In2SeS [Pmn21], sheet, 2 layers / HISS / theoretical bandgap energy 2.4 eV
Sc3SeSi [#11], (100) slab, 14.9 Å thick film / r²SCAN / mean distance to the closest neighbouring atom 2.668 Å / slab thickness between the outermost nuclei 13.28 Å / shortest interatomic distance d_min 2.554 Å
Al3Ga2N5 [#12] / PET-OMat-S (machine-learned potential) / lowest optical phonon frequency at Γ (imaginary shown as negative) 195.5 cm⁻¹
MnFeSi2 [P21], neutral Si-on-Fe antisite, 32-atom cell / GGA-PBEsol / density of electronic states g(E) within roughly 0.4 eV on either side of the Fermi level 0.761 states/eV per atom / spin polarization near EF -12.92 % / total spin moment ms of the cell 5.354 μB / maximum local spin moment 0.839 μB
AuIn4IrSr2 [#38], (010) slab, 4.5 Å thick film / PET-OMat-S (machine-learned potential) / specific surface energy 0.7 J/m²
PdNb2S6 [C2/m], neutral Nb vacancy, 27-atom cell / r2SCAN+rVV10 / density of electronic states g(E) within roughly 0.4 eV on either side of the Fermi level 0.222 states/eV per atom
Mn2Ni9Pt [#164] / PBEsol+DMFT / largest long-lived d-shell local moment in the paramagnetic state 3.554 μB / largest equal-time local magnetic moment of any d shell 3.708 μB
Mg5La6Ag [Cmmm] / r²SCAN / lattice parameter along the a axis 5.589 Å / lattice parameter b 16.78 Å / lattice constant c 7.879 Å
Ca4N2ClI [R-3m], As substituting for N, 1 in 8 / r2SCAN+D3(BJ) / theoretical largest eigenvalue gap in the neighborhood of the Fermi level 2.099 eV / theoretical gap between the highest occupied and lowest unoccupied levels 2.099 eV
KRbSe5 [#8], neutral interstitial Rb (Rb_i), 28-atom simulation cell, with respect to the elemental phases / LDA (remark: doubtful: it includes the strain energy of another functional's geometry) / energy of formation -0.9 eV
strontium molybdate [#14], (001) slab, 3.5 Å thick film / PET-OMAD-S (machine-learned potential) / specific surface energy 0.3 J/m²
Al3CuNi2 [#11], neutral O at an interstitial site (O_i), 24-atom supercell / GGA-PBEsol / density of electronic states g(E) within roughly 0.4 eV on either side of the Fermi level 0.297 states/eV per atom
LiSc2BiO6 [R3], neutral Sc vacancy (site 2 of 2), 40-atom cell / GGA-PBEsol / total spin moment ms of the cell 3 μB / maximum local spin moment 0.544 μB
Al4IrNiRu4 [#99], (110) slab, 8.3 Å thick film / LDA (remark: doubtful: it includes the strain energy of another functional's geometry) / specific surface energy 2.6 J/m²
GeSi4 [#141], (001) slab, 13.7-Å-thick slab passivated with hydrogen / LAK / electron affinity 3.6 eV
Ge3S2I2 [C2/m], sheet, 1 layer / r²SCAN (remark: doubtful: it includes the strain energy of another functional's geometry) / formation enthalpy -0.3 eV/atom
C54 Al2Ru, (001) slab, 4.4 Å thick film / r²SCAN (remark: doubtful) / electron work function 4.6 eV
Al2CuPt2Ti [#10], neutral Ti-on-Pt antisite defect (Ti_Pt) (13-fold site), 36-atom simulation cell, with respect to the elemental phases / r²SCAN / energy of formation 0.7 eV
CrV11 [#65] / GGA-PBEsol / B0 203 GPa
FeNiGa6 [Pmn21] / LDA (remark: doubtful: it includes the strain energy of another functional's geometry) / energy of mixing ΔE_mix (reference states: NiGa3 and FeGa3, both in space group P42/mnm) -13.90 meV/atom
AgGa2In [#123], neutral Ag-on-In antisite defect (Ag_In), 32-atom simulation cell, with respect to the elemental phases / r²SCAN / energy of formation 0.1 eV
Ca4CdCu3O8 [I4/mmm] / PBEsol+DMFT / largest long-lived d-shell local moment in the paramagnetic state 0.351 μB / largest equal-time local magnetic moment of any d shell 0.895 μB / QP mass enhancement 2.734
Sn3SiO8 [P-4m2] / r²SCAN / volumetric mass density 2.804 g/cm^3 / mean distance to the closest neighbouring atom 1.783 Å / lattice parameter along the a axis 5.943 Å / lattice constant c 8.589 Å / mean separation ⟨d⟩ between silicon and its 4 closest neighbors 1.618 Å / mean separation ⟨d⟩ between tin and its 4 closest neighbors 1.908 Å
BrClZr, neutral Br-on-Cl antisite defect (Br_Cl) in a sheet, 36-atom supercell / r²SCAN (remark: doubtful) / electron affinity 3.1 eV
BiCsNa2 [#164], (0001) slab, 11.4 Å thick film / GGA-PBEsol / valence band maximum below the vacuum level 1.6 eV
Sr2UCu2S5 [C2/m], (010) surface, 7.8 Å film / HSE / net magnetic moment μ 0.2 μ_B/atom
In3Se4 [C2/m], (110) surface, 11.4 Å film / HSE (remark: doubtful: it includes the strain energy of another functional's geometry) / specific surface energy 0.2 J/m²
IrLi2Si3 [#194] / GGA-PBEsol (remark: without LO-TO splitting) / maximum zone-center phonon frequency (no LO-TO splitting) 539 cm⁻¹
As2Bi3Ca3PS2Se [#1] / GGA-PBEsol / hole eff. mass (directional harmonic avg.) 0.386 mₑ / Voigt–Reuss–Hill shear modulus 34.68 GPa / E_Hill 86.46 GPa / highest zone-center phonon frequency of the computed cell 251.2 cm⁻¹ / energy of mixing ΔE_mix (reference states: Ca3Bi3As2PS3 and Ca3Bi3As2PSe3, both in space group Cm) 2.406 meV/atom / polycrystalline Poisson's ratio ν (Hill average) 0.247
Ca2MgRh2 [#127], (100) slab, 6.9 Å thick film / LDA / electron work function 3.2 eV
Fe2Te [P-3m1] / HSE06+D3(BJ) (remark: doubtful: it includes the strain energy of another functional's geometry) / formation enthalpy -0.1 eV/atom
CCrNNb [#160] / HSE / density of electronic states g(E) within roughly 0.4 eV on either side of the Fermi level 0.141 states/eV per atom / spin polarization near EF -90.59 % / maximum local spin moment 2.419 μB